Calculated properties

| Crystal | Symmetry | Theory | Result | experiment |
|---|---|---|---|---|
| H2SeO3 | P212121 | r²SCAN+D4 | density ρ 3.21 g/cm³; energy above the lowest-energy combination of other phases -8 meV atom⁻¹ | density = 3.004 g/cm³ (orthorhombic) |
| ordered Ga0.5Al1.5O3 | R3 | DFT-r2SCAN | formation energy per atom -2.99 eV per atom | - |
| Li2Mg3GeSi | R3m | DFT-HSE06 | formation energy per atom -0.29 eV per atom | - |
| Tl2InBr3 | Amm2 | r²SCAN+rVV10 | magnetic moment per atom 0.00 μ_B/atom | - |
| Hf2Co3Si | P63/mmc | DFT-r2SCAN | formation energy per atom -0.52 eV per atom | - |
| NaLaYb2O4 | I4/mmm | r²SCAN+rVV10 | volume per atom 14.3 Å^3/atom | - |
| Ni2O3 | R-3 | DFT-r2SCAN | maximum atomic magnetic moment μ_max 1.47 μB; magnetisation μ_0M 0.00 T; energy of the lowest non-ferromagnetic order relative to the ferromagnetic state -19 meV per magnetic atom | - |
| Ga2Se2S | Imm2 | r²SCAN+D4 | density ρ 4.61 g/cm³; energy above the lowest-energy combination of other phases 7 meV atom⁻¹ | - |
| Li3AsO4 | I-42m | DFT-PBE | magnetic moment per atom 0.00 μ_B/atom | - |
| TmPt4In | F-43m | DFT-r2SCAN | volume per atom 18.0 Å^3/atom | - |
| La2SnSe3 | P-4m2 | HSEsol | volume per atom 26.2 Å^3/atom | - |
| CsPtO2 | C2/m | DFT-r2SCAN | maximum atomic magnetic moment μ_max 0.26 μB; magnetisation μ_0M 0.00 T; energy of the lowest non-ferromagnetic order relative to the ferromagnetic state -17 meV per magnetic atom | - |
| AgMgAlF6 | P4_2/mmc | DFT-r2SCAN | volume per atom 12.1 Å^3/atom | - |
| MnSbO4 | P-1 | r²SCAN+rVV10 | formation energy per atom -1.83 eV per atom | - |
| Mg2Ni4PtO8 | I4/mmm | r²SCAN+U | calculated band-gap energy 2.81 eV | - |
| NiFe2TiO6 | Pc | r²SCAN+U | density ρ 5.13 g/cm³; energy above the lowest-energy combination of other phases 48 meV atom⁻¹ | - |